Computed values

GFN1-xTB (tight binding) predicts that Bi₂Se (space group I4₁/amd) has a V/N of 30.3 Å³ per atom.